Within DFT (r2SCAN), the Ti-V-Co compound TiV2Co9 (P4/mmm) is found to have a mean interband ε″ (800–2500 nm) of 40.
Within r2SCAN+rVV10, As1 Bi1 Sb2 (R3m) is found to have a mean interband ε″ (800–2500 nm) of 20.
molybdenum silicide (Mo2Si) (I4/mcm) was studied in DFT (r2SCAN), where its mean interband ε″ (800–2500 nm) equals 38.
Pd5SbP (P4/mmm) was studied in DFT (r2SCAN), where its mean interband ε″ (800–2500 nm) equals 25.
Within DFT (r2SCAN), the Hf-Ni-Sn compound Hf2Ni2Sn (P4/mbm) is found to have a mean interband ε″ (800–2500 nm) of 32.
Within DFT (r2SCAN), molybdenum ruthenium phosphide (MoRuP2) (P6_3/mmc) is found to have a mean interband ε″ (800–2500 nm) of 33.
Within DFT (r2SCAN), Dy7Ir2Te2 (Imm2) is found to have a mean interband ε″ (800–2500 nm) of 31.
Within DFT (r2SCAN), TaNb2Pd8 (C2/m) is found to have a mean interband ε″ (800–2500 nm) of 40.